{"formula": "melt-quenched amorphous InGaZnO4 (quench rate 270 K/ps)", "case": "In atom (bonded to 5 O; to 6 O without the defect; 2.97 Å from the defect) at an O vacancy (charge +2; the missing O was bonded to 2 In, 1 Ga and 1 Zn; nearest metals In at 2.3 Å, Zn at 2.5 Å, In at 3.0 Å, Ga at 3.3 Å and Ga at 3.4 Å)", "xc": "r2SCAN", "remark": "such values missed their lab check, which had only other elements; a learned potential made the glass; includes a lasting rearrangement of the glass", "¹¹⁵In NMR quadrupolar coupling parameter C_Q [MHz]": -134, "EFG asymmetry parameter η": 0.64}